Task: estimate the PBEsol result for a sheet of In8Te4Se3S (+3% biaxial strain in its plane) (remark: doubtful).
Answer: electron affinity χ 4.47 eV

Q: What does HSE06@PBE give for a sheet of GeSb2Te4 (remark: doubtful)?
A: The electron affinity χ is 4.07 eV.

Task: estimate the rSCAN result for a sheet of MoSSe (+1% biaxial strain in its plane) (remark: doubtful).
Answer: electron affinity χ 4.10 eV

Task: estimate the PBE result for a 2D sheet of ZrTiSn2S8 (ε_biax = +3% in plane).
Answer: electron affinity χ 5.85 eV

Q: What does HSE06@PBE give for a 2D sheet of YLuCl6 (ε_biax = +0.75% in plane)?
A: The electron affinity χ is 2.49 eV.

Task: estimate the PBE result for a 2D sheet of Ge3SnO4 (remark: doubtful).
Answer: electron affinity χ 2.63 eV

Task: estimate the PBE result for a 2D sheet of MoS2 (molybdenum disulphide) (uniaxial ΔL/L_0 = -1.6% along the in-plane direction orthogonal to a shortest lattice vector).
Answer: electron affinity χ 4.20 eV

Task: estimate the PBE result for a 2D sheet of GeO (germanium monoxide).
Answer: electron affinity χ 2.59 eV